Computed values

crystal, system, functional, remark, EB(Hf 4f7/2) − EB(substrate Hf 4f7/2) [eV], initial-state component of the Hf 4f7/2 binding energy shift with respect to the substrate line [eV], final-state contribution to the Hf 4f7/2 core-level shift relative to the substrate peak [eV]
surface-fluorinated monoclinic HfO₂(001) bearing 7.6 bridging fluorine atoms per square nanometer, "surface Hf atom (bonded to 4 O and 2 F, and to O of the adsorbate; 1.0 Å below the adsorbate-free surface's top heavy atom) beside intact adsorbed acetylacetone (enol), coverage 0.95 per nm²", r2SCAN ΔSCF on r2SCAN+rVV10 geometries, "its lab check passed, but had no case like this; one of several forms of this termination; the surface is metastable, as it has a lower form; less sure for a transition metal in a compound", 0.12, -0.14, 0.26